Computed values

HfNi3Cu2 (space group R3m), (10-17) surface, no spin
functional: r2SCAN meta-GGA
surface formation energy: 2.4 J m-2